Computed values

a-InGaZnO₄ (cooling rate 270 K/ps), O atom (bonded to 3 In; 3.64 Å from the defect) at interstitial H (charge -1; as a hydroxyl; nearest metals Ga at 2.6 Å, Zn at 2.6 Å, Ga at 2.7 Å, Zn at 2.7 Å and In at 3.0 Å) | HSE06 on r2SCAN geometries (remark: such values missed their lab check; a learned potential made the glass; it may ionize in a larger cell; metals trap two of the electrons, and in HSE06 such forms are almost never as stable as charge +1; includes a lasting rearrangement of the glass) | ¹⁷O quadrupole coupling C_Q (eQV_zz/h): 5.72 MHz
bare Ru(0001) slab, reaction Hf(MeCp)2Me(OMe) → C14H19HfO* + H* (by C-H scission; Hf(MeCp)2Me(OMe) = methoxo(methyl)bis(methylcyclopentadienyl)hafnium) at a full inhibitor layer of butanal (bound by butanal → C4H7O* + ½ H2; 3.8 per nm²), A = 1.57 nm², P = 10 Pa | transition-state theory on rev-vdW-DF2//r2SCAN+rVV10 (remark: not checked against measurements; a product has no bond to the surface, and might desorb; assumes that the H is carried off; the inhibitors move aside, over an unknown barrier; with estimated vibrations) | log10 of the site-normalised net rate (s⁻¹) at 150 °C, parallel reactions not considered: -14.9 | log10 of the site-normalised net rate (s⁻¹) at 250 °C, parallel reactions not considered: -12.9 | log10 of the site-normalised net rate (s⁻¹) at 350 °C, parallel reactions not considered: -11.5
dissociative (e,2e) ionization of gas-phase Mo(CO)₂(NH₃) to CO⁺ and neutral Mo(CO)(NH₃) | PBE0-D3(BJ)//ωB97X-D3(BJ) (remark: not checked against measurements; a ground state's spin is unsure) | thermochemical threshold Eth(0 K): 15.92 eV
(101) face of α-cristobalite (SiO₂) bearing 4.9 single silanols (≡Si–OH) per square nanometre, reaction O-SiH2(NEt2)* + H → O-SiH2(NEtCHMe)* + H2 (hydrogen abstraction by a radical; following O-H* + SiH2(NEt2)2 → O-SiH2(NEt2)* + HNEt2; the grafted Si is bonded to one O of the surface), 1.63 nm² supercell | rev-vdW-DF2//r2SCAN+rVV10 (remark: not checked against measurements; no other adsorption site was searched) | pre-reaction adsorption energy (negative = energetically favorable): -0.08 eV
disordered RuO2 layer on Ru(0001), with 3.8 OH per nm² (a model of ruthenium's native oxide), MoCl5 adsorbed on a full inhibitor layer of (dimethylamino)trimethylsilane (bound by SiMe3(NMe2) + H* → SiC3H9* + C2H7N; 2.5 per nm²), less one molecule per cell,, 1.57 nm² cell | transition-state theory on r2SCAN+rVV10 (remark: not checked against measurements; one patch of a glass that a learned potential made; with estimated vibrations) | Arrhenius desorption activation energy of the intact molecule at 400 °C: 1.48 eV | log10 of the pre-exponential for desorption of the adsorbed molecule without reaction, in s⁻¹, at 400 °C: 19.0 | base-10 logarithm of the rate constant for desorption of the intact molecule in s⁻¹ at 250 °C: 4.8 | base-10 logarithm of the rate constant for desorption of the intact molecule in s⁻¹ at 400 °C: 7.9 | base-10 logarithm of the rate constant for desorption of the intact molecule in s⁻¹ at 550 °C: 10.0
clean (100)-oriented TiN surface, surface Ti atom (bonded to 5 N, and to Si of the adsorbate; 0.1 Å below the adsorbate-free surface's top heavy atom) beside reacted SiHCl3 (split into Cl2HSi (on Ti) and Cl (on Ti)), θ = 0.86 nm⁻² | PBEsol ΔSCF on r2SCAN+rVV10 geometries (remark: its lab check passed, but had no case like this; its calibration, in a metal, may not carry over; other products may be lower) | titanium 2p3/2 electron binding energy below the Fermi level after calibration against a single experimental peak: 454.72 eV
the aqueous cleavage of the Si-O bond of Si(OH)3-OB(OH)3⁻ (a cluster model of borosilicate glass) by acid hydrolysis with H3O⁺, 3 further explicit waters, etchant at 1 mol/L, associative path | LC-ωPBE-D3(BJ)/SMD//B3LYP-D4 (remark: this method missed its lab check; the change with temperature is unreliable) | lg(k/s⁻¹) per bond from Eyring theory at 80 °C and c(etchant) = 1 mol/L: 3.6 | lg(k/s⁻¹) per bond from Eyring theory at 160 °C and c(etchant) = 1 mol/L: 3.5
a-HfO₂ with an OH site density of 6.7 sites/nm², reaction [C4H10O3P]H* + HfI4 → [C4H10O3P]HfI3* + HI at a full inhibitor layer of butylphosphonic acid (bound by BuPO3H2 + OH* → PC4H10O3* + H2O; 3.3 per nm²), 1.19 nm² supercell | optB88-vdW//r2SCAN+rVV10 (remark: not checked against measurements; one patch of a glass that a learned potential made; the top may be a constrained point on the way into the layer) | energy of the transition state with respect to the separated reactants: -0.49 eV
the reaction CH3CH(C)NC(CH3)NCH(CH)CH3* → CH3CH(CH)NC(CH3)N* + CH3CHC* on Co(0001) | RPBE//rev-vdW-DF2 | Ea from the adsorbed reactant: 0.82 eV
Al on Hf's site in a stack of monoclinic HfO2(010) between TiN(001) electrodes with 7.5 more O per nm², 10.8 Å from the electrode's outer plane at interface 2, in the monoclinic HfO2, at a site bonded to 7 O, 9.4×10¹³ per cm² | r²SCAN (remark: one site in one model) | defect charge state with EF aligned to the electrode Fermi level: -1 e | number of electrons transferred from the defect to the electrode (Bader): -0.36 | Bader effective charge of the Al atom (negative = electrons gained): 2.60 e | shortest bond distance from the Al atom, to a neighboring O: 1.86 Å
the aqueous cleavage of the Si-N bond of SiF2-NH in the ring SiF2NH(SiH2NH)2 (a cluster model of silicon nitride) by acid hydrolysis with H3O⁺, 3 further explicit waters, etchant at 1 mol/L, associative path | PBE0-D3(BJ)/SMD//B3LYP-D4 (remark: this method missed its lab check) | ΔG of the reactant complex vs. separated reactants (25 °C): 32.6 kJ/mol | Gibbs energy of activation Δ‡G for TS1 measured from the isolated reactants (formation of the Si-O bond, 25 °C): 63.9 kJ/mol | ΔG for forming the first intermediate, an adduct, from the separate reactants at 25 °C: 48.1 kJ/mol | ΔG(IM2) relative to isolated reactants (adduct, T = 25 °C): 47.7 kJ/mol | Gibbs free energy of TS3 (2 H transfers) relative to the separated reactants at 25 °C: 54.6 kJ/mol | free energy of adduct intermediate IM3 with respect to the isolated reactants at 25 °C: 17.1 kJ/mol
gas-phase dissociative electron attachment e⁻ + MoCl4(NCMe) → MoCl3(NCMe) + Cl⁻, NCMe: acetonitrile | PBE0-D3(BJ)//ωB97X-D3(BJ) (remark: not checked against measurements) | thermochemical threshold Eth(0 K): -0.09 eV
ZB indium monoarsenide, S on the As site (S_As), q = +1, n_def = 1 × 10²⁰ cm⁻³, no scattering by free carriers | HSE06 (partly with r2SCAN force constants) + T-matrix and Boltzmann transport (remark: the same calculation in r2SCAN missed its lab check on dopants that give free carriers; the defect's scattering is probably a little low) | phonon heat conductivity at a temperature of 200 K: 35.5 W/m-K | phonon heat conductivity at a temperature of 400 K: 16.9 W/m-K | phonon heat conductivity at a temperature of 600 K: 10.5 W/m-K
α-Al2O3 (R-3c), Co on Al's site, charge -1, 3 unpaired electrons, no free-carrier scattering, 1e20 defects/cm³ | HSE06 (partly with r2SCAN force constants) + T-matrix and Boltzmann transport (remark: the same calculation in r2SCAN missed its lab check on dopants that give free carriers; the defect's scattering is probably a little low; leaves out scattering by the defect's spin or reorientation) | average phonon-defect relaxation rate 1/τ at 2 THz, force-constant change only: 0.11 ns⁻¹ | average phonon-defect relaxation rate 1/τ at 3 THz, force-constant change only: 0.57 ns⁻¹ | average phonon-defect relaxation rate 1/τ at 4 THz, force-constant change only: 1.9 ns⁻¹ | average phonon-defect relaxation rate 1/τ at 6 THz, force-constant change only: 15 ns⁻¹ | average phonon-defect relaxation rate 1/τ at 8 THz, force-constant change only: 47 ns⁻¹ | average phonon-defect relaxation rate 1/τ at 12 THz, force-constant change only: 90 ns⁻¹
monoclinic zirconium(IV) oxide (P2₁/c), H–La complex (Hᵢ–La_Zr), charge -2, C1 symmetry, local vibrational mode: the highest of 3 | HSE06 at r2SCAN's lattice | vibrational wavenumber in the harmonic approximation using a cell with 72 sites and a single k point: 1270 1/cm
β-Si₃N₄(0001), surface coverage 6.0 NH₂ nm⁻² and 6.0 NH nm⁻², reaction N-MoF5* + NH3 → N-MoF4(NH2)* + HF (co-reactant's ligand exchange; following N-H* + MoF6 → N-MoF5* + HF; the grafted Mo is bonded to one N of the surface; one surface proton has also moved), 1.50 nm² surface cell | ωB97M-V//r2SCAN+rVV10 (remark: r2SCAN+rVV10 missed its lab check on barriers; the saddle may be that of another motion) | activation energy from the adsorbed state: 0.78 eV | ETS − E(separated reactants): 0.21 eV | backward barrier from the adsorbed products: 0.17 eV | overall barrier height, largest energy difference between any state and a later, higher one, counting desorption: 1.11 eV